## PtSSe (R-3m), 2D form, number of layers: 1
HSE06+BSE results
EB of the lowest-lying direct exciton: 0.598 eV
lowest optically allowed excitonic transition energy: 1.868 eV

## FeBaN3 (010) (C2/m), 8.9 Å thick
r²SCAN results
mean distance to the closest neighbouring atom: 1.706 Å
slab thickness d between the centres of the outermost atoms: 6.928 Å
shortest interatomic distance: 1.164 Å

## Cu4CdCaO6 (Pmm2)
OFR2 results
density of states N(E) averaged over approximately EF ± 0.4 eV: 0.290 states/eV per atom

## ordered InSe0.5S0.5 (Imm2), 2D form, 2-layer
PBEsol+D3(BJ) results
electron affinity (EA): 4.55 eV

## PdNiBaP4 (I-4m2)
r²SCAN results
remark: doubtful: the k-mesh, or the interpolation on it, may be too coarse
density of states N(E) averaged over approximately EF ± 0.4 eV: 0.337 states/eV per atom

## Sn17GaAg9 (I4mm)
AM05 results
density of states N(E) averaged over approximately EF ± 0.4 eV: 0.384 states/eV per atom

## InSn3 (I4/mmm), (100) surface, 4.7 Å film
r²SCAN results
remark: doubtful
density of states N(E) averaged over approximately EF ± 0.2 eV: 0.365 states/eV per atom

## TaNb4TiC6 (P1), neutral Nb-site vacancy (V_Nb) (site 4 of 4), 36-atom supercell
mBEEF results
density of states N(E) averaged over approximately EF ± 0.4 eV: 0.290 states/eV per atom